Computed values

Formula & Symmetry & System & Method & Workfunction [eV] \\
\hline
ordered Zr$_{0.5}$Ti$_{0.5}$Si & #11 & (010) surface, 7.4-Å-thick slab & DFT-PBEsol & 3.79 \\
NiIn$_2$ & #140 & (101) surface, 4.2-Å-thick slab & DFT-PBE & 4.08 \\